Calculations on the reaction Ru(cymene)(tmm)* → Ru(cyclo[C(CH(CH3)2)CHCHC(CH2)CHCH])(tmm)* + H* on Ru(0001) precovered with 7.5 CO per nm² (1.59 nm² cell, cymene: p-cymene, tmm: trimethylenemethane) with harmonic transition-state theory on optB88-vdW//rev-vdW-DF2 (remark: the same calculation in rev-vdW-DF2 missed its lab check on clean surfaces' barriers; any barrier to entering the layer is left out; may be too fast, as any rise to the separated fragments isn't counted) yield a log₁₀ of the reaction probability per gas-surface collision at 300 °C, without blocking by the layer of 0.0.
With harmonic transition-state theory on optB88-vdW//rev-vdW-DF2, we obtain for the reaction Ni(tmeda)Cl2* → Ni(CH3N(CH3)CH2CHN(CH3)CH3)Cl2* + H* on Al/Ni-terminated NiAl(110) precovered with 21.9 Ni per nm² (1.64 nm² cell, tmeda: tetramethylethylenediamine) (remark: the same calculation in rev-vdW-DF2 missed its lab check on clean surfaces' barriers; the barrier may be too low, as DFT didn't follow the whole path; may be too fast, as any rise to the separated fragments isn't counted) a log10 of the probability of reaction per surface impingement from the gas at 300 °C of 0.0.
With harmonic transition-state theory on optB88-vdW//rev-vdW-DF2, we obtain for the elementary step MoF5* → MoF4* + F* on the Si termination of tetragonal MoSi2(112) at 19.4 nm⁻² Mo precoverage (supercell area of 1.24 nm²) (remark: the same calculation in rev-vdW-DF2 missed its lab check on clean surfaces' barriers; the surface itself rearranges; the barrier may be far too high, as the top wasn't joined to the reactant; no saddle, as the path falls straight to the products; may be too fast, as any rise to the separated fragments isn't counted; further bonds break past the saddle) a log10 of the probability of reaction per surface impingement from the gas at 300 °C of 0.0.
Calculations on HCHO* dissociation to HCO* + H* on Cl/Rh(111) with 6.0 Cl atoms/nm² (supercell area of 1.01 nm²) with harmonic transition-state theory on optB88-vdW//rev-vdW-DF2 (remark: the same calculation in rev-vdW-DF2 missed its lab check on clean surfaces' barriers; any barrier to entering the layer is left out) yield a log₁₀ of the reaction probability per gas-surface collision at 300 °C, without blocking by the layer of -0.4.
Calculations on MoO2I2(ads) → MoOI2(ads) + O(ads) on Mo(110) at an O precoverage of 10.7 nm⁻² (supercell area of 1.12 nm²) with harmonic transition-state theory on optB88-vdW//rev-vdW-DF2 (remark: the same calculation in rev-vdW-DF2 missed its lab check on clean surfaces' barriers; the layer has a lower arrangement that the search missed; the barrier may be far too high, as the path may not begin at the reactant's lowest pose; the layer rearranges into a higher form than its reference, and a lower one may exist) yield a log₁₀ of the reaction probability per gas-surface collision at 300 °C, without blocking by the layer of 0.0.
With harmonic transition-state theory on RPBE//rev-vdW-DF2, we obtain for the dissociation of Al(CH3)2Cl* into Al(CH3)Cl* and CH3* on the Al-terminated Al3Ta(110) slab precovered by CH3 at 8.6 per nm² (supercell area of 1.4 nm²) (remark: the layer has a lower arrangement that the search missed; the layer rearranges into a higher form than its reference, and a lower one may exist; may be too fast, as any rise to the separated fragments isn't counted) a log₁₀ of the reaction probability per gas-surface collision at 300 °C, without blocking by the layer of -48.6.
Calculations on the reaction TaCl5* → TaCl4* + Cl* on Si-terminated TaSi2(10-12) precovered with 11.8 Si per nm² (1.53 nm² cell) with harmonic transition-state theory on RPBE//rev-vdW-DF2 (remark: may be too fast, as any rise to the separated fragments isn't counted) yield a log10 of the probability of reaction per surface impingement from the gas at 300 °C of -4.4.
With harmonic transition-state theory on rev-vdW-DF2, we obtain for the reaction Ni(CH2CHCH2)(Cp)* → Ni(cyclo[CCHCHCHCH])(CH2CHCH2)* + H* on Ni-terminated δ-Ni2Si(100) (axes b < a < c) precovered with 22.9 Ni per nm² (supercell area of 1.05 nm²) (remark: this method missed its lab check on clean surfaces' barriers; the program warned about an electronic state; may be too fast, as any rise to the separated fragments isn't counted) a log10 of the probability of reaction per surface impingement from the gas at 300 °C of 0.0.
Calculations on the reaction Ru(Me-amd)2(CO)2* → Ru(Me-amd)(CO)2* + Me-amd* on Al-terminated RuAl(100) precovered with 1.9 Me-amd per nm² (1.61 nm² cell, Me-amd: N,N'-dimethylacetamidinate) with harmonic transition-state theory on rev-vdW-DF2 (remark: this method missed its lab check on clean surfaces' barriers; any barrier to entering the layer is left out; DFT didn't follow the whole path; may be too fast, as any rise to the separated fragments isn't counted) yield a log₁₀ of the reaction probability per gas-surface collision at 300 °C, without blocking by the layer of 0.0.
Calculations on the reaction CH3OH* → CH3O* + H* on Ir(111) precovered with 1.9 hfac per nm² (1.61 nm² cell, hfac: hexafluoroacetylacetonate) with harmonic transition-state theory on r2SCAN+rVV10//rev-vdW-DF2 (remark: the same calculation in rev-vdW-DF2 missed its lab check on clean surfaces' barriers; the barrier may be too high, as the path starts above the reactants' lowest state; any barrier to entering the layer is left out) yield a log₁₀ of the reaction probability per gas-surface collision at 300 °C, without blocking by the layer of -2.2.
With harmonic transition-state theory on r2SCAN+rVV10//rev-vdW-DF2, we obtain for the reaction Cu(hfac)(cod)* → Cu(cod)* + hfac* on Al-terminated θ-CuAl2(001) precovered with 21.9 Cu per nm² (1.83 nm² cell, cod: 1,5-cyclooctadiene, hfac: hexafluoroacetylacetonate) (remark: the same calculation in rev-vdW-DF2 missed its lab check on clean surfaces' barriers; the saddle has no imaginary mode on a rigid slab; the surface itself rearranges; counts from the reactant's rearranged layer; the layer is metastable; an earlier saddle may be higher; may be too fast, as any rise to the separated fragments isn't counted) a log10 of the probability of reaction per surface impingement from the gas at 300 °C of 0.0.
Calculations on the dissociation of Ti(CH3)Cl3* into Ti(CH2)Cl3* and H* on the Si-terminated C54 TiSi2(111) surface precovered with 10.3 Cl atoms/nm² (supercell area of 1.36 nm²) with harmonic transition-state theory on rev-vdW-DF2 (remark: this method missed its lab check on clean surfaces' barriers; the layer has a lower arrangement that the search missed; the surface itself rearranges; counts from the reactant's rearranged layer; the top may be too high, as its layer is in a higher form than the reactant's; may include a further rebuilding of the surface; may be too fast, as any rise to the separated fragments isn't counted) yield a log₁₀ of the reaction probability per gas-surface collision at 300 °C, without blocking by the layer of -16.9.
With harmonic transition-state theory on RPBE//rev-vdW-DF2, we obtain for the reaction SiH2Cl2* → SiH2Cl* + Cl* on Si-terminated CoSi2(111) precovered with 2.7 Me-amd per nm² (1.49 nm² cell, Me-amd: N,N'-dimethylacetamidinate) (remark: the layer has a lower arrangement that the search missed; the barrier may be too low, as DFT didn't follow the whole path; any barrier to entering the layer is left out) a log₁₀ of the reaction probability per gas-surface collision at 300 °C, without blocking by the layer of -11.4.
Calculations on the reaction Sc(N(CH3)2)3* → Sc(N(CH3)2)2* + N(CH3)2* on Al/Sc-terminated Al3Sc(111) precovered with 10.3 H per nm² (supercell area of 2.03 nm²) with harmonic transition-state theory on r2SCAN+rVV10//rev-vdW-DF2 (remark: the same calculation in rev-vdW-DF2 missed its lab check on clean surfaces' barriers; may be too fast, as any rise to the separated fragments isn't counted) yield a log₁₀ of the reaction probability per gas-surface collision at 300 °C, without blocking by the layer of 0.0.
With harmonic transition-state theory on RPBE//rev-vdW-DF2, we obtain for SiH2Cl2(ads) → SiHCl2(ads) + H(ads) on Si-terminated Mo3Si(110), CO-precovered at 3.0 nm⁻² (supercell area of 1.35 nm²) a log₁₀ of the reaction probability per gas-surface collision at 300 °C, without blocking by the layer of -0.4.
With harmonic transition-state theory on optB88-vdW//rev-vdW-DF2, we obtain for the reaction SiH2Cl2* → SiHCl2* + H* on Co/Si-terminated CoSi(100) precovered with 2.6 acac per nm² (1.56 nm² cell, acac: acetylacetonate) (remark: the same calculation in rev-vdW-DF2 missed its lab check on clean surfaces' barriers; any barrier to entering the layer is left out) a log₁₀ of the reaction probability per gas-surface collision at 300 °C, without blocking by the layer of -1.8.
Calculations on the reaction Al(CH3)3* → Al(CH3)2* + CH3* on Al-terminated γ-TiAl(110) precovered with 6.6 I per nm² (supercell area of 1.37 nm²) with harmonic transition-state theory on r2SCAN+rVV10//rev-vdW-DF2 (remark: the same calculation in rev-vdW-DF2 missed its lab check on clean surfaces' barriers; the saddle has no imaginary mode on a rigid slab; the surface itself rearranges; the layer rearranges into a higher form than its reference, and a lower one may exist; may include a further rebuilding of the surface; getting through the layer probably has a higher barrier; the slab's lower magnetic state isn't used; may be too fast, as any rise to the separated fragments isn't counted) yield a log₁₀ of the reaction probability per gas-surface collision at 300 °C, without blocking by the layer of -16.2.